r2SCAN+D3(BJ) gives Zn2SO4 [P2/c] a reciprocal of the direction-averaged inverse hole effective mass of 0.691 mₑ. SCAN predicts that MgAg2SnS4 [P-42m] has a reciprocal of the direction-averaged inverse hole effective mass of 0.450 mₑ. DFT (PBEsol) predicts that monoclinic CdBaGeS4 [P21/m] has a reciprocal of the direction-averaged inverse hole effective mass of 0.766 mₑ and a median optical transition energy of 5.591 eV. TASK predicts that orthorhombic-I ZrO2 [Pbca] (+1.6% biaxial strain in the (001) plane) has a reciprocal of the direction-averaged inverse hole effective mass of 1.951 mₑ. DFT (PBEsol) gives orthorhombic Lu2Ba2O5 [Ima2] (ε_biax = -0.75% in the (100) plane) (remark: doubtful) a reciprocal of the direction-averaged inverse hole effective mass of 0.854 mₑ. r2SCAN+rVV10 gives triclinic C16H11ClO [P1] a reciprocal of the direction-averaged inverse hole effective mass of 2.570 mₑ. rSCAN gives orthorhombic Zr2SrBaO6 [Imm2] (+2% uniaxial deformation along [100]) (remark: doubtful) a reciprocal of the direction-averaged inverse hole effective mass of 2.419 mₑ. DFT (LDA) gives ScY6GaN8 [P3m1] a reciprocal of the direction-averaged inverse hole effective mass of 0.315 mₑ. DFT (PBEsol) predicts that monoclinic Sr12Si3GeO4 [Pm] (+1.5% uniaxial deformation along [001]) has a reciprocal of the direction-averaged inverse hole effective mass of 0.135 mₑ, a strain energy of 1.216 meV per atom and a tension-positive uniaxial stress of 1.060 GPa. optB88-vdW gives GeSSe [Ima2] a reciprocal of the direction-averaged inverse hole effective mass of 1.673 mₑ. rev-vdW-DF2 predicts that monoclinic Pt2SnSe6 [C2/m] (+0.5% uniaxial deformation along [010]) (remark: doubtful: the gap is so narrow that the bands may be inverted) has a reciprocal of the direction-averaged inverse hole effective mass of 0.341 mₑ. r2SCAN+D3(BJ) predicts that BaBi2O4 [R-3m] has a reciprocal of the direction-averaged inverse hole effective mass of 1.250 mₑ, a polycrystalline shear modulus in the Voigt-Reuss-Hill approximation of 6.34 GPa, a modulus of elasticity (Hill average) of 18.36 GPa, an elastic stiffness c11 of 109.4 GPa and an elastic stiffness c12 of 97.25 GPa.